Calculated properties

With CCSD(T)//ωB97X-D3(BJ), we obtain for the gas-phase dissociative ionization e⁻ + Te(NMe2)(OH) → Te(OH) + NMe2⁺ + 2 e⁻ (remark: not checked against measurements; a ground state's spin is unsure; the ion is taken intact, though it has a lower isomer) a thermochemical threshold at 0 K of 10.99 eV.